First-principles data

Formula, Symmetry, System, Theory, Result
rock-salt VC, Fm-3m, "(001) surface, 14.6 Å film", DFT-PBE, electronic DOS in a window of about ±0.2 eV centered on the Fermi energy 0.598 states/eV per atom
trigonal CdZnTe₂, P3m1, "(11-20) surface, 6.8 Å film", DFT-PBE, surface formation energy 0.18 J/m²